When a slab model of the (10-10) surface of Fe<sub>3</sub>Sn (roughly 9 Å in thickness, outermost Sn sites occupied by Ge) is calculated with PBEsol, the work function is 4.73 eV. When the tetragonal LaTi<sub>2</sub>Ga<sub>4</sub>(101) surface (I4/mmm, no. 139) (12.7 Å slab) is calculated with r2SCAN, the surface energy is 1.30 J/m². When tetragonal KMg<sub>4</sub>Bi<sub>3</sub> (P4/mmm, no. 123) is calculated with HSE06, the calculated widest gap near the Fermi level is 0.899 eV and the calculated gap between filled and empty levels is 0.899 eV. We ran PBEsol on a slab model of the (110) surface of Ca<sub>2</sub>PdAu (film thickness ~10 Å) and found that its density of states within about 0.2 eV of the Fermi level is 0.435 states/eV per atom. We ran TM on an Al<sub>Ge</sub> center in monoclinic Sc<sub>4</sub>GeS<sub>2</sub> (P2<sub>1</sub>/m, no. 11) (sublattice concentration 1/4) and found that its density of states within about 0.4 eV of the Fermi level is 0.644 states/eV per atom. We ran PET-OMAD-S (machine-learned potential) on monoclinic MgCu<sub>5</sub> (C2/m, no. 12) and found that its shear modulus (Hill average) is 45.85 GPa, its Young's modulus (Hill average) is 121.7 GPa, its Poisson's ratio (Hill average) is 0.327, its longitudinal speed of sound in a polycrystal is 4.810 km/s, its transverse speed of sound in a polycrystal is 2.440 km/s and its elastic Debye temperature is 352.8 K. We ran PBEsol on MgZnO2 (P-4m2) and found that its formation energy is -2.05 eV per atom. We ran r2SCAN+SOC on In substituting for Al in TiCu3Al2 (P63/mmc) (1 in 12) and found that its density of states within about 0.4 eV of the Fermi level is 0.445 states/eV per atom. We ran r2SCAN on the tetragonal Nb<sub>2</sub>MnSi<sub>2</sub>(100) surface (P4/mbm, no. 127) (9.5 Å slab) (remark: not the ground state) and found that its density of states within about 0.2 eV of the Fermi level is 0.683 states/eV per atom, its spin polarisation near the Fermi level is 1.03 % and its largest spin moment on one atom is 3.823 μB. When a Sn<sub>Ga</sub> center in tetragonal BaRh<sub>2</sub>GaAs (I4mm, no. 107) (sublattice concentration 1/5) is calculated with HSE06, the substitution energy is 0.50 eV. When a P<sub>O</sub> center in monoclinic CaOF (C2/m, no. 12) (sublattice concentration 1/8) is calculated with r2SCAN+D4, the substitution energy is 3.67 eV. We ran r2SCAN on triclinic InAlS<sub>2</sub> (P-1, no. 2) and found that its formation energy is -0.97 eV per atom. When CdZn2Te3 (Cmc21) is calculated with DD-RSH-CAM, the calculated widest gap near the Fermi level is 2.317 eV and the calculated gap between filled and empty levels is 2.317 eV. When a H<sub>i</sub><sup>0</sup> center in tetragonal Zr<sub>5</sub>Ag (P4/mmm, no. 123) (in the silver-rich limit, using a cell of 24 atoms) is calculated with r2SCAN+rVV10, the formation energy is -0.82 eV. When La3Ir2PtSn3 (P-62m) is calculated with PBEsol, the formation energy is -0.90 eV per atom. We ran MACE-MPA-0 (machine-learned potential) on monoclinic Ni<sub>3</sub>PdGe<sub>4</sub> (Cc, no. 9) and found that its volume is 14.5 Å³ per atom.